First-principles data

* In3AsS2 (Immm): r2SCAN magnitude of e²qQ/h at the S site 0.972 MHz, max. NQR freq. (S) 0.558 MHz
* marcasite-type MnSb₂: r2SCAN magnitude of ms(Mn) with SOC 3.54 Bohr magnetons
* Ca₂LaMoO₆ (P2₁/c, No. 14): r²SCAN+U net magnetization 0.084 T
* Mg₂Rh₂AgZn₅ (P4/mbm, No. 127): r2SCAN ρλ product along the least favorable axis 27.9 ×10⁻¹⁶ Ω m²